DFT results

Compound, Symmetry, Case, Theory, WF [eV]
TiMo₅ intermetallic, "C2/m, no. 12", (311̄) surface plane, r²SCAN, 3.66